Within r2SCAN+U, the calcium manganese titanium oxide Ca2MnTiO6 (P21/c) is found to have a stiffness matrix element C44 of 127 GPa, a stiffness matrix element C55 of 115 GPa, a stiffness matrix element C66 of 117 GPa, a stiffness matrix element C15 of -2.4 GPa, a stiffness matrix element C25 of -2.9 GPa and a stiffness matrix element C35 of 5.4 GPa.